Zr<sub>2</sub>VCu<sub>3</sub> [R-3m, rhombohedral]
functional: DFT-r2SCAN
crystallographic density D<sub>x</sub>: 7.490 g/cm^3
mean distance to the closest neighbouring atom: 2.678 Å
a-axis length: 5.052 Å
unit-cell parameter c: 12.76 Å
average distance d<sub>avg</sub> from Cu to the 12 nearest atoms: 2.775 Å

NbIrNiZn [I-4m2, tetragonal], Li<sub>Ni</sub>, 1 in 8
functional: DFT-HSE06
remark: doubtful: the average over energy may be far from the value at the Fermi level itself, and can even change the other way
near-Fermi-level density of states (DOS, window half-width ≈ 0.4 eV): 0.266 states/eV per atom

Au<sub>6</sub>Ag<sub>5</sub>In, (001)-cut slab, about 12 Å thick ({110} on the underlying tetragonal axes), with Hg for the outermost Au
functional: WC
remark: doubtful
near-Fermi-level density of states (DOS, window half-width ≈ 0.2 eV): 0.276 states/eV per atom

K<sub>2</sub>SiAs<sub>2</sub> [Ibam, orthorhombic], H<sub>i</sub><sup>0</sup>, 30-atom cell, from the pure elements
functional: vdW-DF3-opt1
remark: doubtful: it includes the strain energy of another functional's geometry
formation energy: 1.18 eV

Li2RbF3 [No. 139], (100) slab, 5.8 Å film
functional: DFT-r2SCAN
surface energy: 0.48 J/m^2

SrMg<sub>5</sub>In<sub>2</sub> [Immm, orthorhombic], In<sub>Mg</sub><sup>0</sup> (9-fold site), 24-atom cell, from the pure elements
functional: r2SCAN+D3(BJ)
remark: doubtful: it includes the strain energy of another functional's geometry
formation energy: -0.30 eV

Rb<sub>2</sub>LiVS<sub>4</sub> [Fddd, orthorhombic], Sn<sub>V</sub>, 1 in 4
functional: DFT-PBEsol
remark: doubtful: the moment doesn't fit the electron count, so bands are partly filled on this k-mesh
net μ<sub>spin</sub> per cell: 0.516 μB
largest local spin magnetic moment μ<sub>spin</sub>: 0.116 μB

BaZn (110) surface [Pm-3m, cubic], 16.9 Å film
functional: DFT-PBEsol
E<sub>vac</sub> − E<sub>F</sub>: 2.55 eV

MgZn<sub>2</sub>Te<sub>3</sub> [Cc, monoclinic], Br<sub>Te</sub> (site 3 of 3), 1 in 18
functional: DFT-HSE06
theoretical largest gap near E<sub>F</sub>: 2.229 eV
theoretical electronic gap between occupied and empty levels: 0.000 eV

Ca<sub>2</sub>Ni<sub>2</sub>GaC (100) surface [Immm, orthorhombic], 4.0 Å film
functional: DFT-PBEsol
E<sub>vac</sub> − E<sub>F</sub>: 3.46 eV

Zr<sub>4</sub>CuSe<sub>4</sub>S<sub>4</sub> [F-43m, cubic]
functional: DFT-PBEsol
theoretical E<sub>g</sub>: 0.00 eV

Sr<sub>2</sub>Cu, (110)-cut slab, about 8 Å thick
functional: optB88-vdW
E<sub>vac</sub> − E<sub>F</sub>: 2.58 eV

CrTa2NbC4 [R3m], Sn substituting for Nb, 1 in 4
functional: PBEsol+DMFT
largest lasting magnetic moment of any d shell in the paramagnetic regime: 1.639 μB
maximum short-time (τ = 0) d-shell moment: 2.409 μB

paolovite (Pd<sub>2</sub>Sn), Mo<sub>Sn</sub>, 1 in 8
functional: DFT-HSE06
near-Fermi-level density of states (DOS, window half-width ≈ 0.4 eV): 0.386 states/eV per atom

ordered Ga<sub>0.25</sub>Al<sub>0.75</sub>P<sub>0.75</sub>As<sub>0.25</sub>, (11-20)-cut slab, about 10 Å thick (on the ordered crystal's own axes)
functional: DFT-HSE06
conduction band minimum below the vacuum level: 3.73 eV

ScAu2Zn2Ga [P-3m1], (11-20) surface, 6.7 Å film
functional: DFT-r2SCAN
mean distance to the closest neighbouring atom: 2.698 Å
slab thickness between the outermost nuclei: 4.945 Å
separation of the closest pair of atoms: 2.569 Å

α-Ta2C [P-3m1], Ga substituting for Ta, 8.33% Ga
functional: r2SCAN+SOC
near-Fermi-level density of states (DOS, window half-width ≈ 0.4 eV): 0.296 states/eV per atom

ordered W<sub>0.5</sub>Mo<sub>0.5</sub>Ni [P4/mmm, tetragonal]
functional: BEEF-vdW
near-Fermi-level density of states (DOS, window half-width ≈ 0.4 eV): 0.965 states/eV per atom

CaY<sub>4</sub>Pt<sub>5</sub>, (101)-cut slab, about 10 Å thick ({510} on the underlying cubic axes)
functional: DFT-r2SCAN
E<sub>vac</sub> − E<sub>F</sub>: 3.66 eV

ScTaFe<sub>4</sub> [F-43m, cubic], Nb<sub>Ta</sub>, 1 in 4
functional: DFT-r2SCAN
near-Fermi-level density of states (DOS, window half-width ≈ 0.4 eV): 0.558 states/eV per atom
spin polarization P close to the Fermi level: 6.29 %
net μ<sub>spin</sub> per cell: 28.9 μB
largest local spin magnetic moment μ<sub>spin</sub>: 2.450 μB

Hf<sub>8</sub>Ni<sub>6</sub>CuAu [Cm, monoclinic]
functional: HSE12s
remark: doubtful: it includes the strain energy of another functional's geometry
E<sub>mix</sub> (ref. Hf<sub>4</sub>Ni<sub>3</sub>Au and Hf<sub>4</sub>Ni<sub>3</sub>Cu, both Pm): 0.600 meV per atom

NbS<sub>2</sub> [R-3m, rhombohedral], two-dimensional crystal, 4 layers
functional: r2SCAN+D3(BJ)
mean distance to the closest neighbouring atom: 2.472 Å
geometric thickness (center to center of the outermost atoms): 21.20 Å
mean interlayer d-spacing: 6.048 Å

RhPdAs (100) surface [P4/nmm, tetragonal], 7.7 Å film
functional: r2SCAN+D3(BJ)-ATM
surface energy: 1.59 J/m^2

Ca3ScCoO6 [R-3c]
functional: DFT-PBEsol
a-axis length: 9.084 Å
unit-cell parameter c: 10.43 Å

ordered Hf<sub>2</sub>CSi<sub>0.5</sub>Ge<sub>0.5</sub> [P-6m2, hexagonal]
functional: rev-vdW-DF2
near-Fermi-level density of states (DOS, window half-width ≈ 0.2 eV): 0.336 states/eV per atom

Ir<sub>2</sub>Ni<sub>8</sub>Zn (001) surface [C2/m, monoclinic], 10.9 Å film
functional: DFT-HSE06
net spin moment: 0.75 μB per atom

Ti<sub>2</sub>NiZn<sub>5</sub> (100) surface [I4/mmm, tetragonal], 9.6 Å film
functional: DFT-PBEsol
net spin moment: 0.14 μB per atom

BaAgF<sub>5</sub> [P-1, triclinic], v<sub>F</sub><sup>0</sup> (site 3 of 5), 28-atom cell
functional: DFT (LDA)
remark: doubtful: a label or description may not fit the structure that was computed
largest local spin magnetic moment μ<sub>spin</sub>: 0.480 μB

RhZn (110) surface [Pm-3m, cubic], 14.7 Å film
functional: DFT-PBEsol
surface energy: 2.00 J/m^2

Al<sub>2</sub>W<sub>5</sub> [R-3m, rhombohedral]
functional: DFT-HSE06
theoretical E<sub>g</sub>: 0.00 eV

HfZr2Ag [P4/mmm], (110) surface, 11.1 Å film
functional: r2SCAN+D3(BJ)-ATM
E<sub>vac</sub> − E<sub>F</sub>: 3.84 eV

ordered Mg<sub>0.25</sub>Hg<sub>0.75</sub>Te [Pmn2<sub>1</sub>, orthorhombic]
functional: DFT-PBEsol
theoretical electronic gap between occupied and empty levels: 0.055 eV